Computed values

When Ta3SnSe6 (P63/mcm) is calculated with MACE-MPA-0 (machine-learned potential), the formation energy is -0.73 eV per atom.
When ThO2 (I41/amd) is calculated with DFT-PBEsol, the formation energy is -3.70 eV per atom. In experiments on ThO2 (Fm-3m), the formation enthalpy is -1221.7 kJ/mol (298 K).
When ZnGeN2 (R3m) is calculated with PET-OMAD-S+D3(BJ) (machine-learned potential), the formation energy is -0.21 eV per atom.
We ran revPBE on AlNbTiC (P$\bar{6}$m2) (P$\bar{6}$m2 configuration, 0% heteroatomic pairs) (remark: doubtful: it includes the strain energy of another functional's geometry) and found that its formation energy is -0.65 eV per atom.
When ordered Cd$_{0.5}$Mg$_{0.25}$Zn$_{0.25}$Te (P222$_1$) is calculated with DFT-PBEsol, the formation energy is -0.49 eV per atom.
We ran DFT-PBEsol on AgNi$_4$Co$_2$Fe (Pmm2) and found that its formation energy is 0.12 eV per atom.
We ran SevenNet-l3i5 (machine-learned potential) on TaZrCN (R3m) and found that its formation energy is -1.11 eV per atom.
When ordered WS$_{0.75}$Se$_{1.25}$ (P3m1) is calculated with DFT-r2SCAN (remark: doubtful: it includes the strain energy of another functional's geometry), the formation energy is -0.69 eV per atom.
We ran DFT-PBEsol on NbSiC$_2$ (P3m1) and found that its formation energy is 0.07 eV per atom.
When RuPbO$_3$ (I4/mcm) is calculated with AM05 (remark: doubtful: it includes the strain energy of another functional's geometry), the formation energy is -1.01 eV per atom.
We ran optB88-vdW on ordered AlSe$_{0.5}$S$_{0.5}$ (R3m) and found that its formation energy is -1.04 eV per atom.
When L12 PtNi3 (Pm-3m) is calculated with WC, the formation energy is -0.06 eV per atom.
We ran LDA+SOC on Ga$_2$InP$_2$As (P3m1) (remark: doubtful: it includes the strain energy of another functional's geometry) and found that its formation energy is -0.27 eV per atom.
We ran SevenNet-l3i5+D3(BJ) (machine-learned potential) on ordered GaP$_{0.8}$As$_{0.2}$ (R3m) and found that its formation energy is -0.38 eV per atom.
We ran SevenNet-0 (machine-learned potential) on ordered Ti$_{0.5}$Hf$_{0.5}$C (R3m) and found that its formation energy is -0.26 eV per atom.
We ran DFT-PBEsol on LiAsF6 (R-3) and found that its formation energy is -2.41 eV per atom.
We ran DFT-r2SCAN on TiGeO$_4$ (P$\bar{4}$2$_1$m) and found that its formation energy is -2.57 eV per atom.
We ran DFT-PBEsol on NbTaO$_5$ (Pmc2$_1$) and found that its formation energy is -2.75 eV per atom.
We ran PET-MAD-S 1.6 (machine-learned potential) on Cd$_6$SeTe$_5$ (Cm) and found that its formation energy is -0.61 eV per atom.
We ran MACE-MPA-0 (machine-learned potential) on ordered Zr$_{0.5}$Hf$_{0.5}$SSe (P$\bar{3}$m1) (remark: doubtful: it includes the strain energy of another functional's geometry) and found that its formation energy is -1.40 eV per atom.
When Cs2YAuCl6 (Fm-3m) is calculated with WC (remark: doubtful: it includes the strain energy of another functional's geometry), the formation energy is -1.89 eV per atom.
We ran DFT-r2SCAN on ZnNi$_2$TiSr (Amm2) and found that its formation energy is 0.02 eV per atom.
When BiAs (F$\bar{4}$3m) is calculated with DFT-PBE, the formation energy is 0.23 eV per atom.
When Ni$_2$CoFeB$_4$ (Pm) is calculated with DFT-PBE, the formation energy is -0.33 eV per atom.